Computed values

| Compound | Symmetry | Theory | Calculated band gap [eV] |
|---|---|---|---|
| AcAlSi | P-6m2 | DFT (PBEsol) | 0.0 |